First-principles data

B2GP-PLYP-D3(BJ)//ωB97X-D3(BJ) predicts that gaseous Si(NH2)3 (name: triamidosilicon) (remark: not checked against measurements) has an ionisation energy (vertical) of 6.73 eV, an ionization energy (adiabatic) of 5.30 eV, an electron affinity at the fixed neutral geometry of 0.14 eV, an EA_ad of 0.66 eV and a vertical electron detachment energy of the anion of 1.39 eV.
rev-vdW-DF2//r²SCAN+rVV10 predicts that AlMe2(OiPr) adsorbed on fluorinated β-Ga2O3(010), with 2.9 terminal F and 8.7 bridging F per nm² (coverage 0.73 per nm², intact) (remark: not checked against measurements; counts from the monomer, though the vapour can be largely dimers; the surface is metastable, as it has a lower form; at best metastable, as a reacted form is lower in r2SCAN+rVV10; a bond of the surface opens) has an adsorption energy (negative if bound) of -2.79 eV.
HSE06 hybrid DFT gives Pb on Si's site in α-quartz SiO2 (space group P3221) (net spin 0 μB at charge 0 and 1 μB at charge -1) an offset ΔQ of the potential energy curve minima for charge states 0 and -1 of 5.24 amu^½ Å and a max. atomic displacement, 0/-1 of 0.51 Å.
LAK on r²SCAN geometries predicts that a Ga atom (bonded to 5 O; 2.60 Å from the defect) at interstitial H (charge +1; as a hydroxyl; nearest metals Zn at 2.4 Å, Zn at 2.4 Å, Zn at 2.5 Å, Ga at 2.6 Å and Ga at 2.7 Å) in amorphous Ga-Zn oxide (Ga:Zn = 1:1) (remark: such values missed their lab check; a learned potential made the glass; includes a lasting rearrangement of the glass) has a gallium-71 quadrupolar coupling C_Q of -16.7 MHz.